Computed values

According to rev-vdW-DF2, WBr5* → WBr4* + Br* on H-precovered, Si-terminated tetragonal WSi2(112) (7.2 H/nm²) (surface cell area 1.24 nm²) (remark: the layer rearranges into a higher form than its reference, and a lower one may exist) has a d(W–Br) at the transition state for the bond being cleaved of 3.34 Å, a rigid-slab imaginary frequency at the first-order saddle point, given as a positive number of 33 cm-1, a transition-state net Bader charge of the adsorbate of -1.41 e and a zero-point energy contribution to the forward activation barrier of -0.01 eV.